Computed values

slab model of the orthorhombic Pca21 ZrO2 (001) surface (free-standing, 6 cation layers), polar axis c, each side gains 2 HF for every 27 Å² cell, face names follow the film's polarization when cut / r2SCAN+rVV10 (remark: not checked against measurements; the film left that phase as it relaxed, and what it became depends on the search; sensitive to the arrangement of H) / E_vac(P+ face) − E_vac(P− face): -0.01 eV
slab model of the orthorhombic Pca21 Hf0.5Zr0.5O2 (100) surface (free-standing, 6 cation layers), P ∥ c, alternating Hf/Zr planes, 4 H2O(ads)/26 Å² on each face / PBEsol on r2SCAN+rVV10 geometries (remark: not checked against measurements; some molecules are loosely bound and turn easily; sensitive to the arrangement of H) / E_vac(P+ face) − E_vac(P− face): -0.24 eV